Within DFT-r2SCAN, LaYMn4Si4 (P4/mmm) is found to have a density of 5.26 g/cm³, an energy above competing phases of 4 meV/atom, a cohesive energy of 4.59 eV/atom and a states at Fermi level of 0.53 per eV per atom.
Sc2HfN3 (P-3m1) was studied in DFT-r2SCAN, where its magnetic moment equals 0.00 μB per atom.